First-principles data

HSE06 predicts that the Ge_Al–C_N pair in AlN (charge -1, spin 1/2, about Cs symmetry, nucleus: Al with 4 N at 1.88 to 1.90 Å, 5.23 Å from the atom with the most spin, mean of 2 alike) (remark: this charge is never the stable one) has a ²⁷Al quadrupolar coupling constant of 1.94 MHz, an EFG asymmetry (Vxx − Vyy)/Vzz of 0.30, a spin density integrated over the atom's Voronoi cell of 0.003 electrons, a l = 0 projected spin population in the atom's PAW sphere of 0.001 electrons and a p-orbital spin population in the atom's PAW sphere of 0.001 electrons.
r2SCAN on HSE06 geometries predicts that the N_O–Mg_Al pair in theta-Al2O3 (space group No. 12) (charge +1, spin 1/2, on the O site with 3 Al at a mean 1.83 Å and the Al site with 6 O at a mean 1.93 Å, about C1 symmetry, nucleus: Al with 5 O at 1.87 to 1.93 Å and 1 N at 2.10 Å, 2.1 Å from the atom with the most spin) has a ²⁷Al quadrupolar coupling constant of 3.27 MHz and a spin density integrated over the atom's Voronoi cell of -0.002 electrons.